## Na2CdOsO6 [P21/c]
r2SCAN results
enthalpy of formation: -1.37 eV per atom

## CaAlGe [P-6m2]
r2SCAN results
enthalpy of formation: -0.52 eV per atom